Crystal & System & Functional & Remark & Change in vacuum level on surface modification, aligned to the potential in the slab interior [eV] \\
\hline
rearranged configuration of clean monoclinic HfO2(001) after HBr adsorption at 8.5 molecules/nm² & A = 1.05 nm² per surface cell & HSE06//r²SCAN+rVV10 & a rebuilt layer, which a real surface needn't reach & 0.71 \\